Simulation summary

With DFT-PBEsol, we obtain for Ca2Nd2Sn2O in I4/mmm, no. 139 a mean atomic volume of 27.4 Å³/atom.

With DFT-PBEsol, we obtain for LaYCo2Ni6B2 in P6/mmm a mean atomic volume of 12.2 Å³/atom.

With r2SCAN+rVV10, we obtain for ZnGaCN3 in Cc, no. 9 a mean atomic volume of 10.4 Å³/atom.

Calculations on Sr2CoPdO4 in P2/m, no. 10 with r2SCAN+U yield a mean atomic volume of 13.8 Å³/atom.